Calculated properties

crystal, system, functional, remark, result
methylated amorphous SiO2 with 2.8 Si-CH3/nm² and 1.4 OH/nm² (model of SiOCH), "reaction Hacac → acac* + H* (by O-H scission, opening one of the surface's Si-O bonds; Hacac = acetylacetone (enol)), cell footprint 1.45 nm²", rev-vdW-DF2//r2SCAN+rVV10, r2SCAN+rVV10 missed its lab check on barriers; a lower path may exist; one patch of a glass that a learned potential made; the slab may have a lower form, activation barrier relative to the adsorbed state 1.68 eV; apparent barrier (transition state vs. separated reactants) 0.89 eV
clean 2×1-reconstructed Si(001) surface with one Ge impurity just beneath the reaction site, "reaction BH3(g) → BH2* + H* (dissociative adsorption) at the two atoms of one dimer (bare Si and bare Si), cell cross-section 2.36 nm² parallel to the surface", r2SCAN+rVV10, this method missed its lab check on barriers, Ea from the adsorbed state 0.07 eV; apparent activation energy (TS relative to the separated reactants) -2.13 eV; ΔE‡_rev 0.04 eV